DFT results

GGA-PBEsol gives the (110) surface of LiRhIn2 in Fm-3m a surface energy of 1.03 J/m².
r2SCAN meta-GGA predicts that the OsMg2Y3(001) surface in No. 123 has a surface energy of 0.76 J/m².
r2SCAN+rVV10 gives the (001) surface of Pb18MnTiO22 in I4 a surface energy of 0.23 J/m².
r2SCAN meta-GGA gives the Zr7RhSr8O24(02-3) surface in No. 2 a surface energy of 1.37 J/m².
r2SCAN meta-GGA gives the ZrMgNd2O6(11-3) surface in No. 14 a surface energy of 1.38 J/m².
RPBE gives the monoclinic Ag2Te(31-2) surface a surface energy of 0.02 J/m².
r2SCAN meta-GGA gives the (010) surface of GeSiO4 in Cmmm a surface energy of 1.28 J/m².
r2SCAN meta-GGA gives the (331) surface of Hf2ReCu in Fm-3m a surface energy of 2.24 J/m².
r2SCAN meta-GGA predicts that the Cr3Nb3N(331) surface in No. 227 has a surface energy of 2.60 J/m².
r2SCAN meta-GGA predicts that the (011) surface of CaNi6Zn6 in Immm (no spin) has a surface energy of 1.55 J/m².
r2SCAN+rVV10 gives the Sc2SbSe(011) surface in No. 59 a surface energy of 1.00 J/m².
r2SCAN meta-GGA predicts that the Hf3Lu4O12(10-2) surface in No. 2 has a surface energy of 1.20 J/m².
r2SCAN meta-GGA predicts that the Bi4Ni3Nd3(100) surface in No. 220 (no spin) has a surface energy of 0.96 J/m².
r2SCAN+rVV10 predicts that the chalcopyrite CdGeAs2(114) surface (remark: may be polar) has a surface energy of 0.83 J/m².
r2SCAN+rVV10 gives the In2Sc(010) surface in No. 65 a surface energy of 1.12 J/m².
GGA-PBEsol predicts that the Sc3SbTe2(10-11) surface in No. 166 has a surface energy of 0.92 J/m².
r2SCAN meta-GGA predicts that the Al5Ni2Ba(013) surface in No. 71 (no spin) has a surface energy of 1.32 J/m².
r2SCAN meta-GGA predicts that the Ni2Co2GdB(010) surface in No. 65 has a surface energy of 2.07 J/m².
r2SCAN+rVV10 predicts that the Mn5Sr5O13(130) surface in No. 83 has a surface energy of 1.44 J/m².
r2SCAN meta-GGA predicts that the Pt2ScB(0001) surface in No. 180 has a surface energy of 1.95 J/m².
r2SCAN+rVV10 predicts that the (101) surface of Cu2MgSnSe4 in I-4 has a surface energy of 0.57 J/m².
r2SCAN meta-GGA predicts that the FeB-type LaSi(210) surface has a surface energy of 0.89 J/m².
r2SCAN meta-GGA gives the Co3Y2Si5(11-1) surface in No. 15 a surface energy of 1.73 J/m².
r2SCAN meta-GGA gives the Y2O5Te(100) surface in No. 14 a surface energy of 0.55 J/m².